Calculated properties

compound	case	method	result
the intermediate in the aqueous cleavage of the W-O bond of WO2(OH)-OWO2OH (a cluster model of WO3) by HF with H3O⁺	3 further explicit waters, etchant at 1 mol/L, its parts already together, a path on which the metal first binds the new group; at this point: with the bond whole and a new group other than water on the metal	B3LYP-D4/C-PCM	W–O(leaving group) distance 1.929 Å; new W–F bond length 1.923 Å; entering group–reaction centre–leaving group bond angle 152 degrees
gaseous W(O)Et4	name: tetraethyloxotungsten	ωB97X-D3(BJ)	internuclear separation R(W–O) 1.690 Å; shortest central atom–ligand distance d(W–C) 2.121 Å; largest W–C separation between centre and ligand 2.199 Å; smallest C–W–C bond angle 75 degrees; maximum bond angle θ(C-W-C) 146 degrees; smallest angle between W–C and W–O bonds at the same W atom 92 degrees